Computed values

1. Cs$_2$PoBr$_5$Cl (I4mm): DFT-PBEsol calculated E$_g$ 2.5 eV
2. Pb$_2$CdS$_2$Se (Cm), +3% (001) biaxial strain: LC-ωPBE+SOC calculated E$_g$ 4.8 eV
3. TiPt (Cmcm): DFT-HSE06 calculated E$_g$ 0.0 eV
4. Y$_3$Zr$_3$Sb$_2$As$_4$ (P-1): r²SCAN+SOC calculated E$_g$ 0.0 eV